Q: What does PET-OMat-S (machine-learned potential) give for LaYC4 [Cmmm]?
A: The energy of formation is -0.2 eV/atom.

Task: estimate the DFT-PBEsol result for Rb3RhH6 [Fm-3m].
Answer: energy of formation -0.4 eV/atom

Task: estimate the hybrid DFT (HSE06) result for SrPb2Bi [P4/mmm].
Answer: energy of formation -0.4 eV/atom

Task: estimate the r2SCAN+SOC result for LaSc2In2Ga [I4/mmm].
Answer: energy of formation -0.6 eV/atom

Task: estimate the DFT (r2SCAN) result for Hg4ZnSeTe4 [R3m].
Answer: energy of formation -0.3 eV/atom

Q: What does PET-MAD-S 1.6 (machine-learned potential) give for Cu6SnWSe7S [R3m]?
A: The energy of formation is -0.4 eV/atom.

Q: What does PET-OMat-S (machine-learned potential) give for HfTiCN [P2/m]?
A: The energy of formation is -1.4 eV/atom.

Task: estimate the DFT (LDA) result for In5N3P2 [R-3m] (remark: doubtful: it includes the strain energy of another functional's geometry).
Answer: energy of formation 0.1 eV/atom

Task: estimate the DFT-PBEsol result for SrHg2Ga2 [I4/mmm].
Answer: energy of formation -0.4 eV/atom

Task: estimate the r2SCAN+SOC result for Ta2NbHfN4 [Pmm2].
Answer: energy of formation -1.4 eV/atom

Task: estimate the hybrid DFT (HSE06) result for ZrPd2Cd [Fm-3m] (remark: doubtful: it includes the strain energy of another functional's geometry).
Answer: energy of formation -0.7 eV/atom

Task: estimate the MS1 result for KMgZnBO3Br2 [R3].
Answer: energy of formation -2.1 eV/atom